compound; symmetry; theory; modulus of rigidity (G) [GPa]; tensile modulus [GPa]
YZnSn; No. 194; r2SCAN; 49; 120
Ba3(BO3)P; No. 194; r²SCAN+rVV10; 31; 77
Cs2IrOCl5; No. 63; r2SCAN; 7; 19
gamma''-NbNi3; -; r2SCAN; 97; 254
PTeS3; P21/m; r²SCAN+rVV10; 14; 36
BaZn3Al2; No. 191; r²SCAN+rVV10; 34; 85
Sm2Fe15Al2N3; R-3m; r2SCAN; 88; 222
TaW2; No. 139; r2SCAN; 128; 334